Computed values

With PBE0-D3(BJ)/SMD//B3LYP-D4, we obtain for the aqueous cleavage of the Al-N bond of [Al(OH)3-NH2]⁻ (a cluster model of AlN in an alkali) by HF with H3O⁺ (3 further explicit waters, etchant at 1 mol/L, its parts already together, a path on which the metal first binds the new group) (remark: this method missed its lab check; the change with temperature is unreliable; the metal has fewer neighbors than in many solids, so may react far more easily than its film; the metal may hold too few waters; ωB97M-V's barriers on metals are below measured ones) a base-10 logarithm of the per-bond Eyring rate in s⁻¹ at 80 °C and a pre-associated etchant concentration of 1 mol L⁻¹ of 9.3.
With LC-ωPBE-D3(BJ)/SMD//B3LYP-D4, we obtain for aqueous H2O2 oxidation of the Si–H bond in the SiGe model cluster Si(GeH3)(SiH3)(OH)–H (3 additional explicit water molecules, 1 M etchant, stepwise oxidation) (remark: this method missed its lab check; the change with temperature is unreliable) a decadic logarithm of the Eyring–Polanyi rate per bond in s⁻¹ at 80 °C with etchant at 1 mol dm⁻³ of -10.4.
Calculations on Si–N bond cleavage by aqueous OH⁻ in the silicon nitride cluster model Si(NH2)F2-NH2 (associative attack at 1 molar etchant, with 3 more water molecules included explicitly) with r²SCAN-D4/SMD//B3LYP-D4 (remark: this method missed its lab check; the change with temperature is unreliable; ωB97M-V's Si-N barriers are far below those from measured etch rates) yield a decadic logarithm of the Eyring–Polanyi rate per bond in s⁻¹ at 80 °C with etchant at 1 mol dm⁻³ of 5.6.
With PBE0-D3(BJ)/SMD//B3LYP-D4, we obtain for the aqueous cleavage of the Si-N bond of SiF3-N(SiH3)2 (a cluster model of silicon nitride) by HO2⁻ (keeping its O-O bond) (associative attack at 1 molar etchant, with 3 more water molecules included explicitly) (remark: this method missed its lab check; the change with temperature is unreliable; ωB97M-V's Si-N barriers are far below those from measured etch rates) a decadic logarithm of the Eyring–Polanyi rate per bond in s⁻¹ at 80 °C with etchant at 1 mol dm⁻³ of 1.6.
With r²SCAN-D4/SMD//B3LYP-D4, we obtain for the aqueous oxidation of the Ge-Si bond of Ge(SiH3)(OH)2-SiH3 (a cluster model of SiGe) by H2O2 with HF (3 further explicit waters, etchant at 1 mol/L, its parts already together, multistep oxidation) (remark: this method missed its lab check; the change with temperature is unreliable; ωB97M-V's barriers for Ge and SiGe are far above those from measured etch rates) a base-10 logarithm of the per-bond Eyring rate in s⁻¹ at 80 °C and a pre-associated etchant concentration of 1 mol L⁻¹ of 3.7.
With LC-ωPBE-D3(BJ)/SMD//B3LYP-D4, we obtain for the aqueous oxidation of the Si-Si bond of Si(SiH3)2(OH)-SiH3 (a cluster model of silicon) by H2SO5 (3 further explicit waters, etchant at 1 mol/L, its parts already together, multistep oxidation) (remark: this method missed its lab check; the change with temperature is unreliable) a base-10 logarithm of the per-bond Eyring rate in s⁻¹ at 80 °C and a pre-associated etchant concentration of 1 mol L⁻¹ of -4.3 and a base-10 logarithm of the per-bond Eyring rate in s⁻¹ at 130 °C and a pre-associated etchant concentration of 1 mol L⁻¹ of -3.4.
With LC-ωPBE-D3(BJ)/SMD//B3LYP-D4, we obtain for F⁻ attack on the germanium model cluster GeH2(GeH3)-GeH3 with Ge–Ge bond rupture in aqueous solution (extra explicit H2O: 3, etchant: 1 mol/L, pathway: direct, no adduct) (remark: this method missed its lab check; the change with temperature is unreliable; ωB97M-V's barriers for Ge and SiGe are far above those from measured etch rates) a decadic logarithm of the Eyring–Polanyi rate per bond in s⁻¹ at 80 °C with etchant at 1 mol dm⁻³ of -14.0.
Calculations on the aqueous oxidation of the Si-H bond of Si(GeH3)2F-H (a cluster model of SiGe) by peracetic acid (3 further explicit waters, etchant at 1 mol/L, multistep oxidation) with ωB97M-V/C-PCM//B3LYP-D4 (remark: this method missed its lab check; the change with temperature is unreliable) yield a decadic logarithm of the Eyring–Polanyi rate per bond in s⁻¹ at 80 °C with etchant at 1 mol dm⁻³ of -3.0.
Calculations on the hydrolytic splitting of the silicon–oxygen bond of Si(CH3)3-OCH2CH3 with water as solvent (direct reaction in pure water with 3 more waters included explicitly, no intermediate adduct) with LC-ωPBE-D3(BJ)/SMD//B3LYP-D4 (remark: this method missed its lab check; the change with temperature is unreliable) yield a log10 k (Eyring, per bond, k in s⁻¹, 80 °C, pure water) of -10.0 and a log10 k (Eyring, per bond, k in s⁻¹, 160 °C, pure water) of -7.4.
With LC-ωPBE-D3(BJ)/SMD//B3LYP-D4, we obtain for the oxidation of SiH2(SiH3)-SiH3 (a cluster analogue of silicon) at its Si-Si linkage by H2O2 plus NH3 in aqueous media (microsolvated by 3 additional waters, 1 M etchant with its components preassociated, oxidation via a stepwise route) (remark: this method missed its lab check; the change with temperature is unreliable) a base-10 logarithm of the per-bond Eyring rate in s⁻¹ at 80 °C and a pre-associated etchant concentration of 1 mol L⁻¹ of -4.3.
Calculations on Si(OSiH3)(SiH3)2-H + HF(aq) (Si–H cleavage, Si native oxide cluster model) (associative attack at 1 molar etchant, with 3 more water molecules included explicitly) with PBE0-D3(BJ)/SMD//B3LYP-D4 (remark: this method missed its lab check; the change with temperature is unreliable) yield a decadic logarithm of the Eyring–Polanyi rate per bond in s⁻¹ at 80 °C with etchant at 1 mol dm⁻³ of 1.4.
Calculations on the hydrolysis of the Si–Cl bond in SiH(SiH3)2–Cl (a cluster model of halogen-etched silicon) in aqueous solution (associative reaction in pure water with 3 more waters included explicitly) with LC-ωPBE-D3(BJ)/SMD//B3LYP-D4 (remark: this method missed its lab check; the change with temperature is unreliable; rough, as its top isn't a saddle) yield a log10 k (Eyring, per bond, k in s⁻¹, 80 °C, pure water) of 7.6 and a log10 k (Eyring, per bond, k in s⁻¹, 160 °C, pure water) of 7.3.
With r²SCAN-D4/SMD//B3LYP-D4, we obtain for the F⁻-assisted hydrolysis of the Si–Si bond in the silicon cluster model Si(OH)3-SiH3 in aqueous solution (associative attack at 1 molar etchant, with 3 more water molecules included explicitly) (remark: this method missed its lab check; the change with temperature is unreliable) a decadic logarithm of the Eyring–Polanyi rate per bond in s⁻¹ at 80 °C with etchant at 1 mol dm⁻³ of 1.1.
With r²SCAN-D4/SMD//B3LYP-D4, we obtain for the aqueous cleavage of the Si-O bond of Si(OH)-O at a bridgehead of the cage Si(OSiH2O)3SiH (a cluster model of SiO2) by OH⁻ (associative attack at 1 molar etchant, with 3 more water molecules included explicitly) (remark: this method missed its lab check; the change with temperature is unreliable) a decadic logarithm of the Eyring–Polanyi rate per bond in s⁻¹ at 80 °C with etchant at 1 mol dm⁻³ of 4.1.
With DLPNO-CCSD(T)/CBS//B3LYP-D4 plus ωB97M-V/SMD solvation, we obtain for the aqueous cleavage of the Si-N bond of SiF3-NH2 (a cluster model of silicon nitride) by OH⁻ (3 further explicit waters, etchant at 1 mol/L, associative path) (remark: this method missed its lab check; the change with temperature is unreliable; ωB97M-V's Si-N barriers are far below those from measured etch rates) a decadic logarithm of the Eyring–Polanyi rate per bond in s⁻¹ at 80 °C with etchant at 1 mol dm⁻³ of 5.0.
With LC-ωPBE-D3(BJ)/SMD//B3LYP-D4, we obtain for P–O bond cleavage in PO(OH)2-OSi(OH)3 (a cluster model of phosphosilicate glass) by HF in aqueous solution (associative attack at 1 molar etchant, with 3 more water molecules included explicitly) (remark: this method missed its lab check; the change with temperature is unreliable) a decadic logarithm of the Eyring–Polanyi rate per bond in s⁻¹ at 80 °C with etchant at 1 mol dm⁻³ of -4.8.
Calculations on the aqueous cleavage of the Si-H bond of SiH-H on an edge of a ten-atom cage cut from silicon and capped with H, as on a (100) face (a cluster model of silicon) by HF (associative attack at 1 molar etchant, with 3 more water molecules included explicitly) with PBE0-D3(BJ)/SMD//B3LYP-D4 (remark: this method missed its lab check; the change with temperature is unreliable) yield a decadic logarithm of the Eyring–Polanyi rate per bond in s⁻¹ at 80 °C with etchant at 1 mol dm⁻³ of 0.0.
Calculations on the aqueous cleavage of the Si-Ge bond of Si(OSiH3)(GeH3)2-GeH3 (a cluster model of SiGe under its native oxide) by water (direct reaction in pure water with 3 more waters included explicitly, no intermediate adduct) with r²SCAN-D4/SMD//B3LYP-D4 (remark: this method missed its lab check; the change with temperature is unreliable; ωB97M-V's barriers for Ge and SiGe are far above those from measured etch rates) yield a log10 k (Eyring, per bond, k in s⁻¹, 80 °C, pure water) of -0.1 and a log10 k (Eyring, per bond, k in s⁻¹, 160 °C, pure water) of 0.8.
Calculations on the aqueous cleavage of the Si-Si bond of SiH3-SiH3 (a cluster model of silicon) by acid hydrolysis with H3O⁺ (extra explicit H2O: 3, etchant: 1 mol/L, pathway: direct, no adduct) with LC-ωPBE-D3(BJ)/SMD//B3LYP-D4 (remark: this method missed its lab check; the change with temperature is unreliable; probably too high, as the hydronium must stay beside the bond) yield a decadic logarithm of the Eyring–Polanyi rate per bond in s⁻¹ at 80 °C with etchant at 1 mol dm⁻³ of -15.3 and a decadic logarithm of the Eyring–Polanyi rate per bond in s⁻¹ at 160 °C with etchant at 1 mol dm⁻³ of -11.7.
With PBE0-D3(BJ)/SMD//B3LYP-D4, we obtain for F⁻-induced Si–O bond scission in Si(CH3)2(OH)–OH (low-k SiCOH cluster model) in aqueous solution (associative attack at 1 molar etchant, with 3 more water molecules included explicitly) (remark: this method missed its lab check; the change with temperature is unreliable) a decadic logarithm of the Eyring–Polanyi rate per bond in s⁻¹ at 80 °C with etchant at 1 mol dm⁻³ of -3.2.
Calculations on the aqueous cleavage of the Si-O bond of Si(OH)F2-OSiH3 (a cluster model of SiO2) by water (helped by F⁻) (3 further explicit waters, etchant at 1 mol/L, associative path) with DLPNO-CCSD(T)/CBS//B3LYP-D4 plus ωB97M-V/SMD solvation (remark: this method missed its lab check; the change with temperature is unreliable) yield a decadic logarithm of the Eyring–Polanyi rate per bond in s⁻¹ at 80 °C with etchant at 1 mol dm⁻³ of 3.3.
With r²SCAN-D4/SMD//B3LYP-D4, we obtain for the hydrolysis of the Si-Si bond in SiF3-Si(SiH3)3 (a cluster model of silicon) in aqueous solution (associative reaction in pure water with 3 more waters included explicitly) (remark: this method missed its lab check; the change with temperature is unreliable) a log10 k (Eyring, per bond, k in s⁻¹, 80 °C, pure water) of 2.4 and a log10 k (Eyring, per bond, k in s⁻¹, 160 °C, pure water) of 2.7.
Calculations on aqueous-phase H2O2 oxidation of the Ge-H bond in the GeH(GeH3)2-H cluster model of Ge (extra explicit H2O: 6, etchant: 1 mol/L, mechanism: one-step oxidation) with ωB97M-V/C-PCM//B3LYP-D4 (remark: this method missed its lab check; the change with temperature is unreliable; B3LYP-D4 and ωB97M-V disagree, so the saddle may be misplaced; probably too high, as this functional overestimates saddles with a long O-O bond; ωB97M-V's barriers for Ge and SiGe are far above those from measured etch rates) yield a decadic logarithm of the Eyring–Polanyi rate per bond in s⁻¹ at 80 °C with etchant at 1 mol dm⁻³ of -15.3.
With PBE0-D3(BJ)/SMD//B3LYP-D4, we obtain for aqueous-phase hydrolysis of the Si–O linkage in Si(CH3)(OH)2-OSiH3, a cluster mimicking a low-dielectric-constant organosilicate, with the assistance of HF (extra explicit H2O: 3, etchant: 1 mol/L, pathway: direct, no adduct) (remark: this method missed its lab check; the change with temperature is unreliable) a decadic logarithm of the Eyring–Polanyi rate per bond in s⁻¹ at 80 °C with etchant at 1 mol dm⁻³ of -2.7.